DFT results

TiMnV4Mo2 (space group Pmmm) (1 + 1 superlattice) was studied in r2SCAN meta-GGA, where its mean distance from Mn to its 14 nearest neighbours equals 2.749 Å.